Computed values

Si on Al's site next to a vacancy of Al in wurtzite AlN [P63mc] (charge +1, spin 3/2, about C1 symmetry, nucleus: Al with 4 N at 1.87 to 1.89 Å, 1.87 Å from the atom with the most spin) was studied in HSE (remark: the ground state is unsure; the sign means little, as η is near 1), where its quadrupole coupling constant C_Q(²⁷Al) equals -2.76 MHz and its EFG asymmetry (V_xx − V_yy)/V_zz equals 0.90.

Within PBEsol on HSE06 geometries, the hafnium–vacancy complex (Hf_Al–V_Al) in alpha-Al₂O₃ (charge -3, spin 1/2, about C1 symmetry, nucleus: Al with 6 O at 1.81 to 2.03 Å, 3.57 Å from the atom with the most spin) (remark: the sign means little, as η is near 1) is found to have a quadrupole coupling constant C_Q(²⁷Al) of -4.49 MHz.